With DFT (PBEsol), we obtain for rock-salt manganous oxide (remark: not the ground state) a net magnetic moment μ of 2.25 μB per atom.
Calculations on OsNbLi2O6 [#148] with DFT (PBEsol) yield a cell volume per atom of 10.4 Å³/atom.
With revTPSS, we obtain for a neutral vacant Sn site in SnMg2S3 [#71] (30-atom supercell, referenced to the pure elements) (remark: doubtful: it includes the strain energy of another functional's geometry) a defect formation enthalpy ΔH_f of 0.20 eV.
With DFT (PBEsol), we obtain for a (001)-oriented surface of zirconium diarsenide (ZrAs2) [#62] (9.0 Å thick film) an average nearest-neighbor distance of 2.629 Å, a geometric slab thickness excluding atomic radii of 7.654 Å and a closest atom–atom distance of 2.577 Å.
With DFT (PBEsol), we obtain for the MnP-type zirconium monotelluride(001) surface [#62] (7.0 Å thick film) a work function φ of 3.90 eV.
With rev-vdW-DF2, we obtain for As substituting for S (site 5 of 6) in WTiMoS6 [P3m1] (4.17% As) a near-Fermi-level density of states (DOS, window half-width ≈ 0.4 eV) of 0.312 states/eV per atom.
Calculations on a neutral P-on-Sn antisite in SnZnAsP [#9] (32-site supercell) with r2SCAN+D3(BJ)-ATM yield a computed max. energy gap near E_F of 0.338 eV and a computed energy gap between occupied and unoccupied states of 0.000 eV.
Calculations on the GaInPSb(11-20) surface [#160] (6.3 Å thick film) with PBE+D3(BJ) yield a CBM depth below vacuum of 4.73 eV.
Calculations on Sc on the Zr site in cubic cobalt zirconium hexafluoride [#225] (1 in every 4 substituted) with hybrid DFT (HSE06) yield a total magnetic moment per cell of 13 μB and a largest local spin magnetic moment μ_spin of 2.913 μB.
With DFT (r2SCAN), we obtain for Zr on the Ta site in Mo2W3Ta [#8] (Zr doping level: 25%) an a-axis length of 9.562 Å, a lattice constant b of 4.522 Å, a lattice parameter c of 5.515 Å, a mean distance between the dopant and its 8 nearest neighbours of 2.799 Å and an atomic volume change ΔΩ/Ω_0 of 0.652 %.
With PET-OMat-S (machine-learned potential), we obtain for MgCa3LiB3N6 [#166] a cell volume per atom of 12.3 Å³/atom.
Calculations on the AuCu3-type Ga3Lu(111) surface (12.2 Å thick film) with DFT (PBEsol) (remark: doubtful: it includes the strain energy of another functional's geometry) yield a surface energy σ of 1.11 J m⁻².
With LDA+U, we obtain for CaPbZrTiO6 [Pm] (remark: doubtful) a m_e* of 0.90 m_0.
Calculations on a neutral S-on-Sn antisite in Cu2HgSnS4 [I-42m] (32-atom cell, from the pure elements) with PBE+D3(BJ) (remark: doubtful: it includes the strain energy of another functional's geometry) yield a defect formation enthalpy ΔH_f of 2.67 eV.
Calculations on the orthorhombic SnTi3(001) surface (9.4 Å thick film) with DFT (PBEsol) yield a work function φ of 4.35 eV.
Calculations on the (11-20) surface of AgCuBr2 [R3m] (6.3 Å film) with DFT (PBE) yield a CBM depth below vacuum of 3.89 eV.
Calculations on the Ga2RbCsS4(100) surface [#5] (14.1 Å thick film) with DFT (PBE) yield a CBM depth below vacuum of 2.29 eV.
With MACE-MPA-0 (machine-learned potential), we obtain for neutral O in an interstitial position in fcc elemental ruthenium (27-atom supercell, referenced to the pure elements) a defect formation enthalpy ΔH_f of 0.51 eV.
Calculations on a neutral vacant Fe site in FeSr2H6 [#225] (36-site supercell) with DFT (r2SCAN) yield a total magnetic moment per cell of 2 μB and a largest local spin magnetic moment μ_spin of 0.774 μB.
With vdW-DF-C09, we obtain for a (100) thin film of vanadium(IV) oxide (VO2) (roughly 11 Å in thickness, outermost O sites occupied by Se) a work function φ of 5.19 eV.
Calculations on BaSrHfTiO6 [Pmmm] with RPBE (remark: doubtful: it includes the strain energy of another functional's geometry) yield an energy of mixing ΔE_mix (reference states: BaSrHf2O6 and BaSrTi2O6, both in space group Cmmm) of 12.09 meV/atom.
Calculations on TiTa2Co9 [P3m1] with DFT (PBEsol) yield a near-Fermi-level density of states (DOS, window half-width ≈ 0.4 eV) of 1.367 states/eV per atom, a spin polarization near E_F of -27.27 % and a largest local spin magnetic moment μ_spin of 1.383 μB.
With DFT (PBEsol), we obtain for Na on the Ba site in Ba2H3NO6 [#189] (1 in every 4 substituted) a total magnetic moment per cell of 0.999 μB and a largest local spin magnetic moment μ_spin of 0.135 μB.
Calculations on a neutral vacant Y site in rock-salt yttrium monoantimonide [#225] (32-site supercell) with DFT (PBEsol) yield a near-Fermi-level density of states (DOS, window half-width ≈ 0.4 eV) of 0.294 states/eV per atom.
With DFT (PBEsol), we obtain for ordered In0.25Al0.75Sb [#25] a computed bandgap of 0.93 eV.
With HSEsol, we obtain for the hexagonal diamond elemental silicon(10-10) surface [#194] (H-terminated 13.3 Å slab) a computed direct band gap of 1.294 eV. Experiment gives bulk Si (Fd-3m) a smallest direct gap of 3.4 eV (300 K).
Calculations on ZnCdCl2Br2 [#8] with PET-OMAD-S+D3(BJ) (machine-learned potential) yield a G_VRH of 12.95 GPa, a polycrystalline Young's modulus (Hill) of 33.52 GPa and a Poisson's ratio (Voigt–Reuss–Hill average) of 0.294.
Calculations on a (100)-oriented surface of sodium iron arsenide (NaFeAs) [#129] (7.7 Å thick film) with DFT (LDA) (remark: doubtful: it includes the strain energy of another functional's geometry) yield a surface energy σ of 1.27 J m⁻².
With PBE+D3(BJ), we obtain for vanadium(IV) selenide (VSe2) [#164] a net magnetic moment μ of 0.16 μB per atom.
With PBE0@PBE, we obtain for the ordered Ga0.5Al0.5N(110) surface [#123] (6.2 Å thick film) a CBM depth below vacuum of 3.08 eV.
With PW91, we obtain for the AlInScN3(11-20) surface [#156] (7.9 Å thick film) an ionization potential of 3.93 eV.
With MACE-MPA-0 (machine-learned potential), we obtain for the PdPtGeSi(010) surface [#26] (18.5 Å thick film) a surface energy σ of 1.53 J m⁻².